r2SCAN+U run on orthorhombic barium dititanate (BaTi2O5) (#62) finished: net magnetic moment μ = 0.00 Bohr magnetons per atom
r²SCAN run on MnPtO4 (P21/c) finished: net magnetic moment μ = 0.00 Bohr magnetons per atom
r²SCAN run on monoclinic Bi4B6O15 (#15) finished: net magnetic moment μ = 0.00 Bohr magnetons per atom
r²SCAN run on AgCuIn2S4 (I-4) finished: net magnetic moment μ = 0.00 Bohr magnetons per atom
r2SCAN+rVV10 run on orthorhombic Sr2Pb (#62) finished: net magnetic moment μ = 0.00 Bohr magnetons per atom
HSE run on Ag2CdSiTeSe3 (P1) finished: net magnetic moment μ = 0.00 Bohr magnetons per atom
r²SCAN run on CuBeGaSe3 (Cc) finished: net magnetic moment μ = 0.00 Bohr magnetons per atom
r2SCAN+rVV10 run on Th4Ge3N2 (C2/m) finished: net magnetic moment μ = 0.00 Bohr magnetons per atom
r2SCAN+rVV10 run on cubic Sm3BiO6 (#206) (remark: 4f moments left out) finished: net magnetic moment μ = 0.00 Bohr magnetons per atom
r²SCAN run on tetragonal Fe3Ni4Ga (#139) finished: net magnetic moment μ = 1.40 Bohr magnetons per atom
r2SCAN+rVV10 run on tetragonal Hf4PtAg (#123) finished: net magnetic moment μ = 0.00 Bohr magnetons per atom
r²SCAN run on trigonal Nb5S8 (#149) (remark: the magnetic order is undecided) finished: net magnetic moment μ = 0.03 Bohr magnetons per atom
r2SCAN+rVV10 run on Sb2AsSe (Cm) finished: net magnetic moment μ = 0.00 Bohr magnetons per atom
r²SCAN run on PbMgF6 (R-3) finished: net magnetic moment μ = 0.00 Bohr magnetons per atom
r²SCAN run on Sc4As2O (I4/mmm) finished: net magnetic moment μ = 0.00 Bohr magnetons per atom
HSE run on orthorhombic Ag2HgGeSe2S2 (#31) finished: net magnetic moment μ = 0.00 Bohr magnetons per atom
r²SCAN run on Tb2PbTe (I41/amd) (remark: 4f moments left out) finished: net magnetic moment μ = 0.00 Bohr magnetons per atom
HSEsol run on orthorhombic BaNdGaO4 (#19) (remark: 4f moments left out) finished: net magnetic moment μ = 0.00 Bohr magnetons per atom
r2SCAN+rVV10 run on AlB2-type BaGa2 finished: net magnetic moment μ = 0.00 Bohr magnetons per atom
r²SCAN run on L12 Pt3Sn (Pm-3m) finished: net magnetic moment μ = 0.00 Bohr magnetons per atom
r²SCAN run on cubic Ti3SnC (#221) finished: net magnetic moment μ = 0.00 Bohr magnetons per atom
HSE run on orthorhombic Y2GeP (#63) finished: net magnetic moment μ = 0.00 Bohr magnetons per atom
HSE run on clinopyroxene NaInGe2O6 finished: net magnetic moment μ = 0.00 Bohr magnetons per atom
LDA run on hexagonal Ti4AlC3 (#194) finished: net magnetic moment μ = 0.00 Bohr magnetons per atom